With r²SCAN+D3(BJ), we obtain for tetragonal Au<sub>2</sub>AgAl in P4/mmm, no. 123 a ΔE<sub>f</sub> of -0.2 eV per atom.

With GGA-PBEsol, we obtain for Pd6InSb in P-6m2 a ΔE<sub>f</sub> of -0.4 eV per atom.

Calculations on monoclinic Ta<sub>2</sub>VRh<sub>3</sub>Ni<sub>6</sub> in C2/m, no. 12 with r²SCAN yield a ΔE<sub>f</sub> of -0.4 eV per atom.

With r²SCAN+rVV10, we obtain for a sheet of SiSbTe₃ in #148 (1 layer) a ΔE<sub>f</sub> of -0.1 eV per atom.

With GGA-PBEsol, we obtain for orthorhombic Ba<sub>2</sub>CuSi<sub>3</sub> in Fmmm, no. 69 a ΔE<sub>f</sub> of -0.5 eV per atom.

With DFT-LDA, we obtain for orthorhombic BaInAs in Pnma, no. 62 (remark: doubtful: it includes the strain energy of another functional's geometry) a ΔE<sub>f</sub> of -0.9 eV per atom.

With MS-B86bl, we obtain for Cd2SiO4 in Fddd (remark: doubtful: it includes the strain energy of another functional's geometry) a ΔE<sub>f</sub> of -1.7 eV per atom.

Calculations on orthorhombic Sc<sub>6</sub>Cd<sub>5</sub>Si in Cmmm, no. 65 with HSE yield a ΔE<sub>f</sub> of -0.4 eV per atom.

Calculations on In5AlN4P2 in P3m1 with r²SCAN yield a ΔE<sub>f</sub> of -0.2 eV per atom.

With r²SCAN, we obtain for tetragonal La<sub>4</sub>Sc in I4/mmm, no. 139 a ΔE<sub>f</sub> of 0.0 eV per atom.

Calculations on HfZrCSb in P-3m1 with MACE-MPA-0 (machine-learned potential) yield a ΔE<sub>f</sub> of -0.8 eV per atom.

Calculations on Sc2BiSbO8 in Cmmm with HSE yield a ΔE<sub>f</sub> of -2.2 eV per atom.

With rev-vdW-DF2, we obtain for Hf2ZrTiSe8 in C2/m (remark: doubtful: it includes the strain energy of another functional's geometry) a ΔE<sub>f</sub> of -1.3 eV per atom.

With r²SCAN, we obtain for hexagonal Nb<sub>2</sub>W<sub>5</sub>C<sub>2</sub>N<sub>5</sub> in P-6m2, no. 187 a ΔE<sub>f</sub> of -0.6 eV per atom.

Calculations on trigonal Ti<sub>4</sub>V<sub>2</sub>C<sub>3</sub>N<sub>3</sub> in P3m1, no. 156 with PET-MAD-S 1.6 (machine-learned potential) yield a ΔE<sub>f</sub> of -1.4 eV per atom.

With r²SCAN, we obtain for Sr12SiGe3O4 in Pm a ΔE<sub>f</sub> of -1.6 eV per atom.

Calculations on orthorhombic YNiAlGa in Cmc2<sub>1</sub>, no. 36 with GGA-PBEsol yield a ΔE<sub>f</sub> of -0.7 eV per atom.

Calculations on Al2Sn2Si2O11 in P-1 with SevenNet-l3i5+D3(BJ) (machine-learned potential) yield a ΔE<sub>f</sub> of -2.3 eV per atom.

Calculations on monoclinic Mg<sub>3</sub>Au<sub>2</sub>Zn<sub>4</sub> in C2/m, no. 12 with GGA-PBEsol yield a ΔE<sub>f</sub> of -0.3 eV per atom.

With DFT-LDA, we obtain for rhombohedral SrCa<sub>2</sub>Ga<sub>9</sub> in R-3m, no. 166 a ΔE<sub>f</sub> of -0.4 eV per atom.

With GGA-PBEsol, we obtain for orthorhombic Pd<sub>3</sub>Cu<sub>2</sub>In in Cmmm, no. 65 a ΔE<sub>f</sub> of -0.3 eV per atom.

With GGA-PBEsol, we obtain for cubic Ti<sub>6</sub>SnPb in F4<sub>1</sub>32, no. 210 a ΔE<sub>f</sub> of -0.3 eV per atom.

When Na2O2 (P-62m) is measured, the formation enthalpy is -515 kJ/mol (298 K). With r²SCAN, we obtain for hexagonal NaO in P6<sub>3</sub>/mmc, no. 194 a ΔE<sub>f</sub> of -1.2 eV per atom.

With PET-OMAD-S (machine-learned potential), we obtain for Ge5Si3C2 in Imm2 a ΔE<sub>f</sub> of 0.3 eV per atom.

Calculations on Ba2Sr2Se3Te in Pmmm with AM05 (remark: doubtful: it includes the strain energy of another functional's geometry) yield a ΔE<sub>f</sub> of -1.9 eV per atom.

Calculations on monoclinic Mg<sub>2</sub>HgTe<sub>3</sub> in Cc, no. 9 with HSE (remark: doubtful: it includes the strain energy of another functional's geometry) yield a ΔE<sub>f</sub> of -0.8 eV per atom.

In the lab, MgMoO4 (C2/m) shows a formation enthalpy of -329.9 kcal/mol (298 K). Calculations on wolframite-type MgMoO<sub>4</sub> in P2/c, no. 13 with r²SCAN yield a ΔE<sub>f</sub> of -2.5 eV per atom.

Calculations on tetragonal ZrTa<sub>2</sub>NbN<sub>4</sub> in P4mm, no. 99 with TM (remark: doubtful: it includes the strain energy of another functional's geometry) yield a ΔE<sub>f</sub> of -1.2 eV per atom.

With vdW-DF-cx, we obtain for orthorhombic Zr<sub>5</sub>Pt in Cmmm, no. 65 (remark: doubtful: it includes the strain energy of another functional's geometry) a ΔE<sub>f</sub> of -0.3 eV per atom.

With PET-MAD-S 1.6 (machine-learned potential), we obtain for monoclinic SrGeN<sub>2</sub> in P2<sub>1</sub>/c, no. 14 a ΔE<sub>f</sub> of -0.7 eV per atom.

Calculations on orthorhombic Ru<sub>3</sub>Co<sub>2</sub>Rh<sub>3</sub> in Pmm2, no. 25 with GGA-PBEsol yield a ΔE<sub>f</sub> of 0.1 eV per atom.

Calculations on monoclinic NbMo<sub>2</sub>Al<sub>12</sub> in Cm, no. 8 with GGA-PBEsol yield a ΔE<sub>f</sub> of -0.2 eV per atom.